Simulation summary

Calculations on Ca5PuS6 in No. 12 with DFT-r2SCAN yield a magnetization M of 0.48 μ_B/atom.
Calculations on Ti3Mo2In in P4/mmm with DFT-r2SCAN yield a bare intraband plasma frequency ħω_p of 4.68 eV, a smallest eigenvalue of the unscreened plasma frequency tensor of 2.02 eV, a lowest plasmon excitation energy of 11.63 eV, a solar absorptance of an opaque sample of 41 %, a visible light transmittance of a 10 nm film of 20 % and a width of the energy range where the principal components of Re ε differ in sign of 0.13 eV.
Calculations on Mg2HgTe3 in No. 9 with r²SCAN+rVV10 yield an average volume of magnesium atoms by Bader partitioning of 7.6 Å^3, an average volume of mercury atoms by Bader partitioning of 29.7 Å^3 and an average volume of tellurium atoms by Bader partitioning of 52.6 Å^3.
Calculations on ZrNb2Ru5B2 in Cmmm with DFT-r2SCAN yield an average volume of zirconium atoms by Bader partitioning of 12.5 Å^3, an average volume of niobium atoms by Bader partitioning of 12.7 Å^3, an average volume of ruthenium atoms by Bader partitioning of 16.4 Å^3 and an average volume of boron atoms by Bader partitioning of 7.7 Å^3.
With r²SCAN+rVV10, we obtain for CH3CsN2O in No. 19 a dE_g/dP of 153 meV/GPa, a calculated band gap volume deformation potential of -3.49 eV, a calculated change in the smallest direct energy gap per unit volumetric strain of -3.49 eV and a K of 22.8 GPa.
With DFT-r2SCAN, we obtain for BaIrF6 in No. 166 a N_V (300 K) of 6.2e+20 cm⁻³, an E(VB) − E(VB−1) in the spin channel of the valence-band maximum of 0.01 eV and an energy spacing ΔE between the α- and β-spin valence-band tops of 0.26 eV.
Calculations on LaYScZn in No. 99 with DFT-r2SCAN yield a DOS at the Fermi level of 0.68 per eV per atom.
Calculations on BaAuGa2Sn in No. 107 with DFT-r2SCAN (remark: metallic, and in good metals electrons carry most of the heat) yield a B/G ratio of 2.50, a speed of sound (longitudinal) of 3.33 km s⁻¹, a shear-wave speed c_s of 1.70 km s⁻¹, a mean sound velocity v_m of 1.91 km s⁻¹, a Debye characteristic temperature of 195 K and a theoretical minimum κ_L of 0.44 W/(m K).